With PBE, we obtain for Ge substituting for As in Ga4P2AsSb (space group Amm2) (1 in 4) a substitution energy of 0.88 eV. With r2SCAN, we obtain for As substituting for C (site 2 of 2) in Si2CGe (space group P3m1) (1 in 8) a density of states within about 0.4 eV of the Fermi level of 0.109 states/eV per atom. With r2SCAN, we obtain for S substituting for B in Re7B3 (space group P63mc) (16.7% S) a lattice constant a of 7.558 Å, a lattice constant c of 4.950 Å, a mean distance from the doped site to its 6 nearest neighbours of 2.304 Å and a change in volume per atom of 2.598 %. Calculations on Al1 Cd2 Pd1 (space group Pm) with PBEsol yield a lattice constant a of 6.797 Å, a lattice constant b of 3.153 Å, a lattice constant c of 6.846 Å, a density of 8.146 g/cm³, a mean distance to the nearest neighbour of 2.653 Å and a β of the conventional cell of 95.31 °. With PET-OMat-S (machine-learned potential), we obtain for a neutral N-on-Ga antisite in ScGaN2 (space group R-3m) (28-atom cell, from the pure elements) a formation energy of 4.68 eV. With PBEsol, we obtain for diiron silicide (space group I4/mmm) a volume of 10.4 Å³ per atom. With r2SCAN, we obtain for Hg1 Se1 Te3 Zn3 (space group Cm) a formation energy of -0.49 eV per atom. Calculations on the (110) facet of Ge2 Ni1 Pd1 (space group Pmm2) (7.3 Å film) with PBE yield a surface energy of 0.66 J/m². With PBEsol, we obtain for a neutral vacant Ti site (Va_Ti) (site 2 of 2) in Hf1 O8 Ti2 Zr1 (space group I-4m2) (36-atom cell) a net spin moment of the cell of 3.999 μB and a largest spin moment on one atom of 0.611 μB. Calculations on the (11-20) facet of rhombohedral lanthanum aluminate (10.7 Å film) with r2SCAN yield an electron affinity of 2.18 eV. With Stillinger-Weber (force field), we obtain for ordered Cd0.5Zn0.5Se (space group P3m1) a volume of 25.1 Å³ per atom. With vdW-DF-cx, we obtain for Na2Te (space group Pnma) a computed band gap of 1.74 eV.